Simulation summary

compound, functional, remark, d_min(adatom–Rh) at the saddle point of the lowest-energy hopping path [Å], zTS − z_top(clean) for the lowest-barrier hop [Å], QTAIM (Bader) charge at the saddle point of the lowest-barrier hop [e], Hirshfeld spin moment (absolute value) of the diffusing adatom at the top of the lowest hopping barrier [Bohr magnetons]
one adsorbed Cr atom on an Rh(100) substrate, r²SCAN+rVV10, the program warned about an electronic state; functionals disagree on its spin, 2.41, 1.96, 0.68, 4.16